{"compound": "Ni7Zn3", "space_group": "C2/m", "system": "on the lattice of Ni7Cu3", "method": "DFT-PBEsol", "net spin moment [Bohr magnetons per atom]": 0.13}
{"compound": "Ta4ReWMnCu", "space_group": "No. 25", "method": "WC", "electronic DOS in a window of about ±0.4 eV centered on the Fermi energy [states/eV per atom]": 0.572}
{"compound": "FePt2Co", "space_group": "No. 47", "method": "DFT-HSE06", "electronic DOS in a window of about ±0.2 eV centered on the Fermi energy [states/eV per atom]": 0.302, "spin polarisation near the Fermi level [%]": -39.93, "maximum local spin moment [Bohr magnetons]": 3.668}
{"compound": "WRu8", "space_group": "No. 139", "method": "DFT-PBEsol", "C33 [GPa]": 499.0, "C44 [GPa]": 243.7, "Poisson's ratio (Voigt–Reuss–Hill average)": 0.272, "longitudinal sound velocity v_l (polycrystalline) [km s⁻¹]": 6.585, "polycrystalline transverse sound velocity [km s⁻¹]": 3.683, "elastic Debye temperature θ_D [K]": 510.9}
{"compound": "Hf2NbGa2", "space_group": "P4/mbm", "method": "BLYP", "calculated energy band gap [eV]": 0.00}
{"compound": "Ti3V2C3N2", "space_group": "No. 139", "system": "keeping the Hf3V2C3N2 lattice", "method": "PBEsol+DMFT", "largest long-lived d-shell local moment in the paramagnetic state [Bohr magnetons]": 0.281, "maximum instantaneous local moment of a d shell [Bohr magnetons]": 1.801, "ratio of the quasiparticle effective mass to the band mass": 1.278}
{"compound": "HfCrNb2C4", "space_group": "C2/m", "system": "spins alternating (001) planes", "method": "DFT-PBEsol", "net spin moment [Bohr magnetons per atom]": 0.00}
{"compound": "CuCoAl2", "space_group": "No. 123", "method": "WC", "volume [A^3/atom]": 12.1}
{"compound": "strontium orthoplumbate (Sr2PbO4)", "space_group": "No. 64", "method": "DFT-PBEsol", "remark": "doubtful", "direction-averaged hole mass m_h (harmonic mean) [mₑ]": 0.755}
{"compound": "Mg3CdIr4Rh4Al4", "space_group": "No. 215", "method": "optB88-vdW", "calculated energy band gap [eV]": 0.00}
{"compound": "NbVRh6", "space_group": "P-6m2", "method": "MACE-MPA-0 (machine-learned potential)", "C44 [GPa]": 80.24, "Poisson's ratio (Voigt–Reuss–Hill average)": 0.313, "longitudinal sound velocity v_l (polycrystalline) [km s⁻¹]": 6.033, "polycrystalline transverse sound velocity [km s⁻¹]": 3.148, "elastic Debye temperature θ_D [K]": 431.2}
{"compound": "Hg2Pb3SSe4", "space_group": "No. 160", "method": "DFT-PBEsol", "volume [A^3/atom]": 33.0}
{"compound": "Fe2AuCo2NiGa2", "space_group": "P-4m2", "method": "DFT-PBEsol", "polycrystalline transverse sound velocity [km s⁻¹]": 2.419, "elastic Debye temperature θ_D [K]": 351.8}
{"compound": "Cr3In", "space_group": "No. 223", "method": "LAK", "E_f [eV atom⁻¹]": 0.92}
{"compound": "Y3CoScS7", "space_group": "No. 173", "method": "SevenNet-0 (machine-learned potential)", "frequency of the lowest Γ-point optical mode (negative values denote imaginary frequencies) [cm⁻¹]": 20.23}
{"compound": "Ba2ScFeO6", "space_group": "Fm-3m", "method": "DFT-HSE06", "maximum local spin moment [Bohr magnetons]": 2.839}